Computed values

PBEsol, at 300 K with vibrations gives hexagonal PrPdP (P63/mmc, no. 194) a finite-temperature volume V at 300 K (DFT-PBEsol, vibrations included) of 20.18 A^3/atom.
hybrid DFT (HSE06) predicts that Li2LaO2(OH) (P21/m) has a theoretical bandgap of 5.0 eV.
an independent-particle absorption spectrum (r²SCAN+rVV10, shifted to HSE06's gap) gives cubic Cs2LiAlCl6 (Fm-3m, no. 225) (gap: HSE06, wavelength: 589, thickness: 500) a theoretical optical absorption edge minus bandgap of 0.34 eV, a spread in the absorption edge across light polarizations of 0.00 eV, a linear absorption coefficient at a wavelength of 589 nm of 0.00 per μm, a photovoltaic efficiency limit for an absorber thickness of 500 nm of 0.0 %, a refractive index at 589 nm of 1.77 and a double refraction for 589 nm light of 0.000.
Boltzmann equation in r²SCAN predicts that orthorhombic AlZrF7 (Cmme, no. 67) (temperature: 300) has an average lattice thermal conductivity at 300 K from the Boltzmann transport equation with r2SCAN of 5.89 W/(m K).
DFT (r2SCAN) gives hexagonal yttrium monoaluminate (P63/mmc, no. 194) a mass per unit volume of 4.63 g/cc, a ΔE vs. competing phases of 113 meV atom⁻¹ and an E_coh of 6.77 eV atom⁻¹. Experimentally, YAlO3 (orthorhombic, Pnma) has a density of 5.35 g/cm³ (single crystal, undoped).
hybrid DFT (HSE06) predicts that KCaCl3 (Pm-3m) has a theoretical bandgap of 6.0 eV.
BEEF-vdW predicts that ScPt2Sn (Fm-3m) (compare: mixture) has a BEEF-vdW formation energy of -0.877 eV atom⁻¹, a BEEF-vdW ensemble standard deviation of the formation energy of 0.081 eV atom⁻¹, an uncertainty in the energy above the competing-phase mixture of 64 meV atom⁻¹ and a fraction of ensemble samples in which its formation from the competing phases is energetically favourable of 37 %.
hybrid DFT (HSE06) predicts that ferroelectric lithium metaniobate has a theoretical minimum direct band gap of 4.99 eV. Experiment gives it a smallest direct gap of 3.9 eV (single crystal, 298 K, direct transition).
DFT (r2SCAN) predicts that monoclinic tungsten(V) oxytribromide (WOBr3) (C2/m, no. 12) has a static dielectric constant of 68.
DFT (r2SCAN) predicts that trigonal Ag5GaO2 (P-3m1, no. 164) has a mass per unit volume of 9.07 g/cc, a ΔE vs. competing phases of 22 meV atom⁻¹, an E_coh of 3.55 eV atom⁻¹ and a DOS(EF) of 0.16 per eV per atom.
hybrid DFT (HSE06) gives tetragonal Sr4Bi2O (I4mm, no. 107) a theoretical minimum direct band gap of 1.61 eV.
an optimally tuned hybrid (PBE-based, with a spin-orbit correction) predicts that monoclinic PSeCl (P21/c, no. 14) has a theoretical difference between the minimum direct gap and the fundamental gap with the optimally tuned hybrid functional of 0.02 eV.